{"compound": "ZrCoGe", "space_group": "P4/nmm", "system": "(001) surface, 6.4 Å film", "method": "LDA", "density of states within about 0.2 eV of the Fermi energy [states/eV per atom]": 1.101, "spin polarization around the Fermi energy [%]": 0.29, "highest spin moment of any atom [Bohr magnetons]": 0.103}
{"compound": "La2Au4CuGa3", "space_group": "P-4m2", "system": "substitutional Pd impurity at the Au site (site 3 of 3), 5% Pd", "method": "v2-sregTM", "density of states within about 0.4 eV of the Fermi energy [states/eV per atom]": 0.560}